Task: estimate the PBE result for hafnium tungsten oxide (HfWO₄) (Pmmm, #47).
Answer: electronic DOS in a window of about ±0.4 eV centered on the Fermi energy 0.487 states/eV per atom

Task: estimate the PBE result for niobium tungsten oxide (NbWO₄) (Pmn2₁, #31).
Answer: electronic DOS in a window of about ±0.4 eV centered on the Fermi energy 0.416 states/eV per atom